First-principles data

compound  space group  case  observed  functional  remark  result
Pd5Sn(10-10) surface  R32  t_film = 4.2 Å  -  r2SCAN  -  work function Φ 4.61 eV
Pd9Ni2Te  P4/mmm  neutral Pd-on-Ni antisite (Pd_Ni), periodic cell with 24 atoms  -  PBEsol  doubtful  total spin magnetic moment of the cell 4.366 Bohr magnetons
HgP2(001) surface  P4_32_12  t_film = 19.6 Å  -  LDA  doubtful: it includes the strain energy of another functional's geometry  γ_surf 0.56 J/m²
Si (silicon)  C2/m  -  -  r2SCAN  -  unit cell dimension a 10.72 Å; lattice parameter b 3.841 Å; cell length c 6.543 Å
Hf4Se  -  (100) film, about 8 Å thick  -  N12  -  work function Φ 3.00 eV
In5NAs3Sb(11-20) surface  R3m  t_film = 4.2 Å  -  PBEsol  -  conduction band minimum below the vacuum level 3.79 eV
Mg4Ga2N(110) surface  I4_1/amd  t_film = 7.5 Å  -  r2SCAN  -  mean nearest-neighbour (NN) spacing 2.213 Å; film thickness measured between the outermost atomic centers 6.357 Å; closest atom–atom distance 1.979 Å
Ti3VRu8Ni4  I4/mmm  -  -  PBEsol  -  calculated energy gap 0.00 eV
Ga2NAs(11-20) surface  R3m  t_film = 5.4 Å  -  r2SCAN+rVV10  -  valence band maximum below the vacuum level 5.16 eV
Ni3N  P6322  Pt substituting for Ni, 1 in 18  -  PBEsol  -  energy of substitution 1.00 eV
Ca2PdAu(110) surface  Fm-3m  t_film = 10.0 Å  -  PBEsol  -  work function Φ 2.84 eV
Nb4AlSnC2  P-6m2  substitutional Ge on the C site (Ge_C), substitution level 1/8  -  PBEsol  -  energy of substitution 3.63 eV
Hf2S  P63/mmc  La substituting for Hf, 1 in 16  -  PET-OMat-S (machine-learned potential)  -  energy of substitution 1.38 eV
Ru4Al7Sb  P-1  distant pair  -  GAM  doubtful: it includes the strain energy of another functional's geometry  binding energy E_b of the defect pair (negative for attraction) -0.524 eV
Au8AgIn2(001) surface  Immm  t_film = 11.8 Å  -  WC  doubtful: it includes the strain energy of another functional's geometry  γ_surf 1.27 J/m²
Rh3Ga5  P-1  substitutional Cd on the Ga site (Cd_Ga) (site 3 of 5), substitution level 1/20  -  r2SCAN  -  energy of substitution 1.06 eV
cubic rubidium magnesium chloride  -  neutral Cl-site vacancy (V_Cl), periodic cell with 40 atoms  -  r2SCAN+rVV10  -  total spin magnetic moment of the cell 1 Bohr magnetons; maximum site-projected spin moment 0.061 Bohr magnetons
FeNi6  R-3  -  -  PBEsol  -  lowest zone-center optical phonon frequency (negative if imaginary) 188.6 cm⁻¹
ordered Ge0.125Si0.875  Pmm2  substitutional As on the Si site (As_Si) (site 2 of 5), substitution level 1/28  -  PBEsol  -  calculated energy separation between the highest filled and lowest empty states 0.000 eV
UCu2P2  P-3m1  -  -  PBEsol  -  volume per atom 16.2 Å³/atom
TiNb(110) surface  I4/mmm  t_film = 4.9 Å  -  r2SCAN  -  γ_surf 1.99 J/m²
TiV2MoN4  P3m1  substitutional Sb on the Mo site (Sb_Mo), substitution level 1/4  -  PBEsol  -  energy of substitution 5.75 eV
Ba2CuGa3Al4  P-4m2  neutral Ga vacancy (5-fold site), 30-atom cell  -  r2SCAN  -  average outward movement of the atoms coordinating the defect site 0.120 Å; displacement d_max of the most displaced host atom 0.561 Å
2H-silicon carbide  -  substitutional Au on the Si site (Au_Si), doped with 2.78% gold  undoped SiC (2H, P63mc): band gap = 3.33 eV (indirect)  DD-PBE0  doubtful: the moment doesn't fit the electron count, so bands are partly filled on this k-mesh  calculated max. energy gap near E_F 1.606 eV; calculated energy separation between the highest filled and lowest empty states 0.000 eV; total spin magnetic moment of the cell 1.499 Bohr magnetons; maximum site-projected spin moment 0.314 Bohr magnetons